DFT results

## an O vacancy with added F near the interface of amorphous HfO2 on amorphous InGa3Zn2O8, 5.8 Å into the amorphous HfO2 from interface 1
DFT-HSE06 results
remark: one site in one model; a lower structure may be missing; not checked against measurements
energy to release F to an interstitial site 4.0 Å into amorphous HfO₂, Fermi level at the VBM of amorphous InGa₃Zn₂O₈: 1.41 eV
F dissociation energy to interstitial F 4.0 Å into a-HfO₂, E_F at mid-gap of a-InGa₃Zn₂O₈: 1.41 eV